Calculated properties

Within transition-state theory on optB88-vdW//r²SCAN+rVV10, the reaction CH3S* + H2O → MeSH + OH* at a full inhibitor layer of methanethiol (bound by MeSH → CH3S* + ½ H2; 8.1 per nm²) on pristine W(110) (1.48 nm² slab cell, gas phase at 10 Pa) (remark: r2SCAN+rVV10 missed its lab check on layers' densities and losses; a higher saddle may lie on the way; other bonds change too) is found to have an activation energy of the reaction from the adsorbed state, from the local Arrhenius slope at 250 °C of 1.42 eV, a log10 of the rate constant from the adsorbed state in s⁻¹ at 250 °C of -2.6, a log10 of the backward rate constant (s⁻¹) at 250 °C of 12.4 and a lg of the reactive collision probability at the surface at 250 °C of -16.0.

Within transition-state theory on rev-vdW-DF2//r²SCAN+rVV10, the reaction O-H* + MoCl5 → O-MoCl4* + HCl at a full inhibitor layer of benzoic acid (bound by PhCOOH + OH* → C7H5O2* + H2O; 3.4 per nm²), less one molecule per cell, on OH-terminated amorphous SiO$_2$ (4.1 OH nm⁻²) (1.45 nm² slab cell, gas phase at 10 Pa) (remark: not checked against measurements; one patch of a glass that a learned potential made; the slab has a lower form; with estimated vibrations) is found to have an activation energy of the reaction from the adsorbed state, from the local Arrhenius slope at 400 °C of 1.67 eV, a log10 of the rate constant from the adsorbed state in s⁻¹ at 400 °C of 0.7, a log10 of the backward rate constant (s⁻¹) at 400 °C of 8.4 and a lg of the reactive collision probability at the surface at 400 °C of -9.2.

Within transition-state theory on HSE06-D3(BJ)//r²SCAN+rVV10, the reaction [C4H9S]* + MoO2Cl2 → Cl* + [C4H9S]MoO2Cl at a full inhibitor layer of butanethiol (bound by BuSH + F* → C4H9S* + HF; 4.2 per nm²) on F-terminated amorphous HfO$_2$ (6.7 F nm⁻²) (1.19 nm² slab cell, gas phase at 10 Pa) (remark: not checked against measurements; an unconfirmed saddle; one patch of a glass that a learned potential made; the slab has a lower form; with estimated vibrations) is found to have an activation energy of the reaction from the adsorbed state, from the local Arrhenius slope at 400 °C of 0.31 eV, a log10 of the rate constant from the adsorbed state in s⁻¹ at 400 °C of 10.9, a log10 of the backward rate constant (s⁻¹) at 400 °C of 12.1 and a lg of the reactive collision probability at the surface at 400 °C of -2.0.

The reaction [C6H6N]* + Si(NCO)4 → NCO* + [C6H6N]Si(NCO)3 at a full inhibitor layer of aniline (bound by aniline → C6H6N* + ½ H2; 5.4 per nm²), less one molecule per cell, on pristine Cu(111) (1.48 nm² slab cell, gas phase at 10 Pa) was studied in transition-state theory on rev-vdW-DF2//r²SCAN+rVV10 (remark: not checked against measurements; a higher saddle may lie on the way; a lower path may exist; an inhibitor lifts off the surface, over an unknown barrier; an unconfirmed saddle; its electronic state is in doubt; the true top may be higher; with estimated vibrations), where its activation energy of the reaction from the adsorbed state, from the local Arrhenius slope at 250 °C equals 1.17 eV, its log10 of the rate constant from the adsorbed state in s⁻¹ at 250 °C equals 0.5, its log10 of the backward rate constant (s⁻¹) at 250 °C equals -1.8 and its lg of the reactive collision probability at the surface at 250 °C equals -14.4.

Within transition-state theory on r²SCAN+rVV10, the reaction [C4H9O3P]H* + Hf(NMe2)4 → [C4H9O3P]Hf(NMe2)3* + HNMe2 (Hf(NMe2)4 = tetrakis(dimethylamido)hafnium) at a full inhibitor layer of butylphosphonic acid (bound by BuPO3H2 → PC4H10O3* + ½ H2; 5.4 per nm²) on bare Co(0001) (1.47 nm² cell, gas at 10 Pa) (remark: not checked against measurements; a structure isn't fully relaxed; from a constrained structure, not a true saddle; with estimated vibrations) is found to have an activation energy of the reaction from the adsorbed state, from the local Arrhenius slope at 250 °C of 3.88 eV, a base-10 logarithm of the Arrhenius A factor for reaction from the adsorbed precursor state in s⁻¹ at 250 °C of 9.9, a log10 of the rate constant from the adsorbed state in s⁻¹ at 250 °C of -27.5 and a lg of the reactive collision probability at the surface at 250 °C of -42.1.

The reaction Ta(NtBu)(NMe2)3 → C10H26N4Ta* + H* (by C-H scission; Ta(NtBu)(NMe2)3 = (tert-butylimido)tris(dimethylamido)tantalum) at a full inhibitor layer of (dimethylamino)trimethylsilane (bound by SiMe3(NMe2) → SiC5H14N* + ½ H2; 1.9 per nm²) on pristine Ru(0001) (1.57 nm² slab cell, gas phase at 10 Pa) was studied in transition-state theory on optB88-vdW//r²SCAN+rVV10 (remark: not checked against measurements; an unconfirmed saddle; the inhibitors move aside, over an unknown barrier; with estimated vibrations), where its activation energy of the reaction from the adsorbed state, from the local Arrhenius slope at 250 °C equals 1.22 eV and its log10 of the rate constant from the adsorbed state in s⁻¹ at 250 °C equals -3.0.

Within transition-state theory on optB88-vdW//r²SCAN+rVV10, the reaction [C6H5N]H* + MoO2(acac)2 → [C6H5N]MoO2(acac)* + Hacac (MoO2(acac)2 = bis(acetylacetonato)dioxomolybdenum) at a full inhibitor layer of aniline (bound by aniline + OH* → C6H6N* + H2O; 4.5 per nm²) on OH-terminated amorphous Al$_2$O$_3$ (7.2 OH nm⁻²) (1.11 nm² slab cell, gas phase at 10 Pa) (remark: not checked against measurements; crowded by its periodic images; from a constrained structure, not a true saddle; one patch of a glass that a learned potential made; the slab has a lower form; with estimated vibrations) is found to have an activation energy of the reaction from the adsorbed state, from the local Arrhenius slope at 250 °C of 4.70 eV and a log10 of the rate constant from the adsorbed state in s⁻¹ at 250 °C of -35.2.

The reaction Ru(PhEt)(Et-chd) → Ru(PhEt)* + Et-chd (Ru(PhEt)(Et-chd) = (1-ethyl-1,4-cyclohexadiene)(ethylbenzene)ruthenium) on amorphous Si$_3$N$_4$ with F and NH surface densities of 4.3 and 4.3 nm⁻², respectively (1.16 nm² slab cell, gas phase at 10 Pa) was studied in transition-state theory on ωB97M-V//r²SCAN+rVV10 (remark: r2SCAN+rVV10 missed its lab check on sticking probabilities; a higher saddle may lie on the way; a lower path may exist; an approximate top, which may be no true saddle; crowded by its periodic images; its edge-sharing tetrahedra may be unusually reactive; one patch of a glass that a learned potential made; the slab has a lower form), where its activation energy of the reaction from the adsorbed state, from the local Arrhenius slope at 250 °C equals 2.10 eV and its log10 of the rate constant from the adsorbed state in s⁻¹ at 250 °C equals -6.4.

The reaction O-H* + Ru(tmm)(CO)3 → O-Ru(CO)3(tmm·H)* (Ru(tmm)(CO)3 = tricarbonyl(trimethylenemethane)ruthenium) at a full inhibitor layer of 3-hexyne (bound by hexyne + H* → C6H11*; 3.1 per nm²) on TiN(111) surface with a full O monolayer at bulk-continuation N sites, one in three O present as O-H (1.62 nm² slab cell, gas phase at 10 Pa) was studied in transition-state theory on rev-vdW-DF2//r²SCAN+rVV10 (remark: not checked against measurements; a structure isn't fully relaxed; from a constrained structure, not a true saddle; other bonds change too; with estimated vibrations), where its activation energy of the reaction from the adsorbed state, from the local Arrhenius slope at 250 °C equals 3.47 eV, its log10 of the rate constant from the adsorbed state in s⁻¹ at 250 °C equals -20.1 and its lg of the reactive collision probability at the surface at 250 °C equals -35.4.

The reaction [C4H9S]* + HfCl4 → Cl* + [C4H9S]HfCl3 at a full inhibitor layer of butanethiol (bound by BuSH → C4H9S* + ½ H2; 5.7 per nm²), less one molecule per cell, on bare Ir(111) (1.59 nm² cell, gas at 10 Pa) was studied in transition-state theory on rev-vdW-DF2//r²SCAN+rVV10 (remark: not checked against measurements; from a constrained structure, not a true saddle; the top may be a constrained point on the way into the layer; with estimated vibrations), where its activation energy of the reaction from the adsorbed state, from the local Arrhenius slope at 250 °C equals 1.63 eV, its log10 of the rate constant from the adsorbed state in s⁻¹ at 250 °C equals -2.2 and its lg of the reactive collision probability at the surface at 250 °C equals -14.0.

The reaction O-[C3H9Si]* + MoCl5 → O-MoCl4* + [C3H9Si]Cl at a full inhibitor layer of (dimethylamino)trimethylsilane (bound by SiMe3(NMe2) + H* → SiC3H9* + C2H7N; 3.3 per nm²) on Si0.5Ge0.5(100), with OH on each dimer's Si and H on its Ge, on alternate sides of the row (1.22 nm² cell, gas at 10 Pa) was studied in transition-state theory on optB88-vdW//r²SCAN+rVV10 (remark: not checked against measurements; a higher saddle may lie on the way; an electron may have moved between the precursor and the surface; from a constrained structure, not a true saddle; one random arrangement of the alloy; with estimated vibrations), where its activation energy of the reaction from the adsorbed state, from the local Arrhenius slope at 400 °C equals 3.88 eV, its log10 of the rate constant from the adsorbed state in s⁻¹ at 400 °C equals -16.2 and its lg of the reactive collision probability at the surface at 400 °C equals -27.1.

The reaction Ru(EtCp)2 → C14H17Ru* + H* (by C-H scission; Ru(EtCp)2 = bis(ethylcyclopentadienyl)ruthenium) at a full inhibitor layer of aniline (bound by aniline → C6H6N* + ½ H2; 4.3 per nm²) on bare NiAl(110) (0.92 nm² cell, gas at 10 Pa) was studied in transition-state theory on r²SCAN+rVV10 (remark: not checked against measurements; from a constrained structure, not a true saddle; with estimated vibrations), where its activation energy of the reaction from the adsorbed state, from the local Arrhenius slope at 250 °C equals 3.76 eV, its base-10 logarithm of the Arrhenius A factor for reaction from the adsorbed precursor state in s⁻¹ at 250 °C equals 14.0, its log10 of the rate constant from the adsorbed state in s⁻¹ at 250 °C equals -22.2 and its lg of the reactive collision probability at the surface at 250 °C equals -34.2.

The reaction Ru(tmm)(CO)3 → Ru(tmm)(CO)2* + CO (Ru(tmm)(CO)3 = tricarbonyl(trimethylenemethane)ruthenium) at a full inhibitor layer of (dimethylamino)trimethylsilane (bound by SiMe3(NMe2) + H* → SiC3H9* + C2H7N; 3.4 per nm²), less one molecule per cell, on 2×1 reconstruction of Si(100) with one OH and one H coadsorbed on each dimer and OH at the same end of every dimer in a row (1.18 nm² slab cell, gas phase at 10 Pa) was studied in transition-state theory on r²SCAN+rVV10 (remark: not checked against measurements; from a constrained structure, not a true saddle; with estimated vibrations), where its activation energy of the reaction from the adsorbed state, from the local Arrhenius slope at 250 °C equals 1.99 eV, its base-10 logarithm of the Arrhenius A factor for reaction from the adsorbed precursor state in s⁻¹ at 250 °C equals 13.3, its log10 of the rate constant from the adsorbed state in s⁻¹ at 250 °C equals -5.9, its log10 of the backward rate constant (s⁻¹) at 250 °C equals 11.7 and its lg of the reactive collision probability at the surface at 250 °C equals -17.3.

The reaction [C6H5N]H* + HfCl4 → [C6H5N]HfCl3* + HCl at a full inhibitor layer of aniline (bound by aniline → C6H6N* + H*; 3.6 per nm²) on clean CoSi$_2$(111) whose top three atomic planes are Si, Co and Si, in that order (1.10 nm² slab cell, gas phase at 10 Pa) was studied in transition-state theory on optB88-vdW//r²SCAN+rVV10 (remark: not checked against measurements; from a constrained structure, not a true saddle; the true top may be higher; with estimated vibrations), where its activation energy of the reaction from the adsorbed state, from the local Arrhenius slope at 250 °C equals 1.56 eV, its log10 of the rate constant from the adsorbed state in s⁻¹ at 250 °C equals -1.9 and its lg of the reactive collision probability at the surface at 250 °C equals -12.9.

Within transition-state theory on r²SCAN+rVV10, the reaction Mo(MeCp)(CO)2(NO) → O* + C8H7MoNO2* (Mo(MeCp)(CO)2(NO) = dicarbonyl(methylcyclopentadienyl)(nitrosyl)molybdenum) at a full inhibitor layer of aniline (bound by aniline → C6H6N* + ½ H2; 2.6 per nm²), less one molecule per cell, on bare Mo(110) (1.54 nm² cell, gas at 10 Pa) (remark: not checked against measurements; with estimated vibrations) is found to have an activation energy of the reaction from the adsorbed state, from the local Arrhenius slope at 250 °C of 0.13 eV, a base-10 logarithm of the Arrhenius A factor for reaction from the adsorbed precursor state in s⁻¹ at 250 °C of 13.1, a log10 of the rate constant from the adsorbed state in s⁻¹ at 250 °C of 11.8, a log10 of the backward rate constant (s⁻¹) at 250 °C of -21.9 and a lg of the reactive collision probability at the surface at 250 °C of 0.0.

Within transition-state theory on HSE06-D3(BJ)//r²SCAN+rVV10, the reaction Ru(dmbd)(CO)3 → Ru(dmbd)(CO)2* + CO (Ru(dmbd)(CO)3 = tricarbonyl(2,3-dimethylbutadiene)ruthenium) on hydroxylated rutile SnO2(110), with 4.7 terminal OH and 4.7 bridging OH per nm² (1.29 nm² cell, gas at 10 Pa) (remark: r2SCAN+rVV10 missed its lab check on sticking probabilities; sensitive to the slab's thickness) is found to have an activation energy of the reaction from the adsorbed state, from the local Arrhenius slope at 250 °C of 1.60 eV, a log10 of the rate constant from the adsorbed state in s⁻¹ at 250 °C of -2.3, a log10 of the backward rate constant (s⁻¹) at 250 °C of 9.0 and a lg of the reactive collision probability at the surface at 250 °C of -14.2.